Compound & System & Theory & Result \\
\hline
reactant complex of the gas-phase ligand exchange Hf(N(CH3)2)4 + SiCl4 → Hf(N(CH3)2)3Cl + SiCl3N(CH3)2 & calculated as a singlet & ωB97X-D3(BJ) & r(Si–N) for the bond made in the reaction 1.88 angstrom; Si–N Mayer BO (bond made in the reaction) 0.88 \\
second transition state in the aqueous cleavage of the Si-N bond of Si(OH)2F-NHSiH3 (a cluster model of silicon nitride) by F⁻ with NH4⁺ & 3 further explicit waters, etchant at 1 mol/L, its parts already together, associative path; at this point: H transfer & B3LYP-D4/C-PCM & Si–N(leaving group) distance 1.826 angstrom; modulus of the imaginary frequency ωi 775 cm-1 \\
the first intermediate in the aqueous cleavage of the Si-N bond of SiF3-NHSiH3 (a cluster model of silicon nitride) by HF2⁻ & 4 further explicit waters, etchant at 1 mol/L, associative path; at this point: adduct & B3LYP-D4/C-PCM & Si–N(leaving group) distance 1.730 angstrom \\
transition state of the gas-phase silylation Cu(iPr-amd) + Si2Cl6 → Cu(SiCl3) + SiCl3N(C(CH3)(NCH(CH3)2))(CH(CH3)2) & singlet path; iPr-amd: N,N'-diisopropylacetamidinate & ωB97X-D3(BJ) & forming Si–N bond length 1.73 angstrom; forming-bond Si-N Mayer BO 1.09 \\
reactant complex of the gas-phase ligand exchange SiH(N(CH3)2)3 + Al(CH3)3 → SiH(CH3)(N(CH3)2)2 + Al(N(CH3)2)(CH3)2 & calculated as a singlet & ωB97X-D3(BJ) & scissile Si–N bond distance 1.81 angstrom; Si-N MBO (bond broken on reaction) 0.86; scissile Al–C bond distance 1.98 angstrom; Al-C MBO (bond broken on reaction) 1.02; r(Si–C) for the bond made in the reaction 3.33 angstrom; Si–C Mayer BO (bond made in the reaction) 0.07 \\
the second transition state in the aqueous cleavage of the Si-N bond of Si(NH2)(OH)2-NH2 (a cluster model of silicon nitride) by water (helped by H3PO4) & 3 further explicit waters, etchant at 1 mol/L, associative path; at this point: 2 H transfers & B3LYP-D4/C-PCM & Si–N(leaving group) distance 1.761 angstrom; modulus of the imaginary frequency ωi 681 cm-1 \\
the fifth transition state in the aqueous cleavage of the Si-N bond of Si(NH2)3-N(CH3)SiH3 (a cluster model of SiCN) by water & 3 further explicit waters, in pure water, associative path; at this point: Si-N breaks & B3LYP-D4/C-PCM & Si–N(leaving group) distance 2.582 angstrom; modulus of the imaginary frequency ωi 95 cm-1 \\
the second transition state in the aqueous cleavage of the Si-N bond of Si(NHSiH3)2(NH2)-NH2 (a cluster model of silicon nitride) by HO2⁻ (keeping its O-O bond) & 3 further explicit waters, etchant at 1 mol/L, associative path; at this point: H transfer & B3LYP-D4/C-PCM & Si–N(leaving group) distance 1.757 angstrom; modulus of the imaginary frequency ωi 1041 cm-1 \\
product complex of the gas-phase ligand exchange Hf(N(CH3)2)4 + SiH2I2 → Hf(N(CH3)2)3I + SiH2IN(CH3)2 & calculated as a singlet & ωB97X-D3(BJ) & r(Si–N) for the bond made in the reaction 1.80 angstrom; Si–N Mayer BO (bond made in the reaction) 0.84 \\
third transition state in the aqueous cleavage of the Si-N bond of Si(OSiH3)(NH2)2-NHSiH3 (a cluster model of silicon oxynitride) by two HF & 3 further explicit waters, etchant at 1 mol/L, its parts already together, associative path; at this point: Si-O forms & B3LYP-D4/C-PCM & Si–N(leaving group) distance 1.711 angstrom; modulus of the imaginary frequency ωi 56 cm-1; forming Si–O bond distance 3.150 angstrom; bond angle between the attacking and departing groups 170 deg \\
transition state of the gas-phase ligand exchange Ta((CH3)3CN)(N(CH3)2)3 + SiH(CH3)3 → TaH((CH3)3CN)(N(CH3)2)2 + Si(CH3)3(N(CH3)2) & along the singlet reaction coordinate & ωB97X-D3(BJ) & forming Si–N bond length 2.16 angstrom; forming-bond Si-N Mayer BO 0.45 \\